{"formula": "ZnPVO₅", "sg": "C2/c, No. 15", "case": "Va_P⁰, 32-atom host supercell", "xc": "HISS", "theoretical widest gap near the Fermi level [eV]": 2.028, "theoretical gap between filled and empty levels [eV]": 1.415, "net spin moment of the cell [μB]": 3, "largest spin moment on one atom [μB]": 0.796}
{"formula": "AuGa₅Te₈", "sg": "P4̄2m, No. 111", "xc": "HSE06", "theoretical widest gap near the Fermi level [eV]": 0.941, "theoretical gap between filled and empty levels [eV]": 0.941}
{"formula": "HfNiAuAl", "sg": "P3̄m1, No. 164", "case": "v_Au⁰, 32-atom host supercell", "xc": "optB88-vdW", "density of states within about 0.4 eV of the Fermi level [states/eV per atom]": 0.513}
{"formula": "(110)-oriented Al₂CO surface", "sg": "I4̄2d, No. 122", "case": "film thickness 4.7 Å", "xc": "GAM", "surface energy [J/m2]": 1.68}
{"formula": "Na₅AgAs₂", "sg": "C2/m, No. 12", "xc": "HSE06", "median energy of the optical transitions [eV]": 3.769}
{"formula": "Co3NiSiGe", "sg": "Pmn21", "case": "(100) surface, 5.5 Å film", "xc": "HSE06", "theoretical band gap [eV]": 0.00}
{"formula": "LaGaSe₂", "sg": "Pmn2₁, No. 31", "case": "Hᵢ⁰, 32-atom host supercell", "xc": "r2SCAN+D3(BJ)", "theoretical widest gap near the Fermi level [eV]": 1.255, "theoretical gap between filled and empty levels [eV]": 0.000}
{"formula": "(001)-oriented BaNiSb surface", "sg": "P2₁3, No. 198", "case": "film thickness 10.2 Å", "xc": "r²SCAN", "surface energy [J/m2]": 0.64}
{"formula": "MgZnBi", "case": "Mg_Bi⁰ in a sheet, 24-atom host supercell", "xc": "r²SCAN", "remark": "doubtful", "work function [eV]": 3.92}
{"formula": "Ni5InTe", "sg": "P4/mmm", "case": "I substituting for Te, 1 in 4", "xc": "r²SCAN", "density of states within about 0.4 eV of the Fermi level [states/eV per atom]": 0.666}
{"formula": "RbClF", "sg": "I4/mmm, No. 139", "xc": "SevenNet-l3i5 (machine-learned potential)", "lowest optical phonon at the zone centre (negative if imaginary) [cm⁻¹]": 46.38}
{"formula": "MoPt₂Cu", "sg": "P4/mmm, No. 123", "case": "Re_Mo, on 1 of 8 sublattice sites", "xc": "r²SCAN", "substitution energy [eV]": 0.39}
{"formula": "Sc₄Cu₄PO₇", "sg": "P3̄m1, No. 164", "case": "large pair separation", "xc": "PBEsol", "remark": "doubtful: the moment doesn't fit the electron count, so bands are partly filled on this k-mesh", "net spin moment of the cell [μB]": 1.625, "largest spin moment on one atom [μB]": 0.184}
{"formula": "cubic CaSiO₃ perovskite", "sg": "Pm3̄m, No. 221", "case": "Co_Ca, with 25% cobalt", "xc": "PBEsol", "remark": "doubtful: the cell's symmetry or starting geometry may have kept it from a lower structure", "largest spin moment on one atom [μB]": 2.627}
{"formula": "Mo2IrNiGe2", "sg": "P-4m2", "xc": "MACE-MPA-0 (machine-learned potential)", "remark": "doubtful: the cell is unstable against strain in DFT", "elastic constant C44 [GPa]": 39.36, "Poisson's ratio (Hill average)": 0.436}
{"formula": "CoCuIn₂", "sg": "P6/mmm, No. 191", "case": "Cd_In (next to 6 Cu), on 1 of 18 sublattice sites", "xc": "PBEsol", "remark": "doubtful", "net spin moment of the cell [μB]": 9.08}
{"formula": "Fe₂Pd₅Au", "sg": "Pbam, No. 55", "case": "v_Au⁰, 32-atom cell, chemical potentials of the pure elements", "xc": "PBEsol", "defect formation energy [eV]": 1.65}
{"formula": "(110)-oriented FeCo₅ surface", "sg": "P4/mmm, No. 123", "case": "film thickness 3.5 Å", "xc": "PBEsol+DMFT", "largest lasting moment of a d shell in the paramagnet [μB]": 2.604, "largest instantaneous moment of a d shell [μB]": 2.807}
{"formula": "TaW₅Mo₂", "sg": "I4/mmm, No. 139", "case": "Mo_Ta⁰, 32-atom host supercell", "xc": "MS-PBEl", "density of states within about 0.4 eV of the Fermi level [states/eV per atom]": 0.447}
{"formula": "Zr₅NbB₄C", "sg": "C2/m, No. 12", "xc": "r²SCAN", "energy of formation [eV/atom]": -0.59}
{"formula": "MgHgS₂", "sg": "R3̄m, No. 166", "case": "Sb_S, on 1 of 14 sublattice sites", "xc": "r²SCAN", "substitution energy [eV]": 2.97}
{"formula": "SrNiSe₂", "sg": "Cmcm, No. 63", "xc": "optB88-vdW", "density of states within about 0.4 eV of the Fermi level [states/eV per atom]": 0.488}
{"formula": "Li₂MnF₅", "sg": "C2/c, No. 15", "case": "v_F⁰ (next to 2 Li and 2 Mn), 32-atom cell, chemical potentials of the pure elements", "xc": "r²SCAN", "defect formation energy [eV]": 4.46}
{"formula": "Zr₇TaCo₂Ni₂", "sg": "Cmm2, No. 35", "xc": "SOGGA11", "remark": "doubtful: it includes the strain energy of another functional's geometry", "energy of mixing from Ta4CoNi and Zr4CoNi in the Cmme structure [meV/atom]": 8.298}